Calculated properties

compound; symmetry; case; functional; remark; result
Hf2SnSiO8; Cmm2; under biaxial strain of -1.5% in the (010) plane; GGA-PBE; -; "hole eff. mass (directional harmonic avg.) 2.048 m0; ⟨σ∥⟩ (tension positive) -8.382 GPa"
ordered Mg0.6Zn0.4Se; I4/mmm; pressure: 20 GPa; vdW-DF-cx; -; hole eff. mass (directional harmonic avg.) 0.388 m0
LiBiO2; P63/mmc; -; GGA-PBE; -; hole eff. mass (directional harmonic avg.) 1.637 m0
α-PbF2; Pnma; under biaxial strain of +0.5% in the (010) plane; GGA-PBEsol; doubtful; hole eff. mass (directional harmonic avg.) 1.611 m0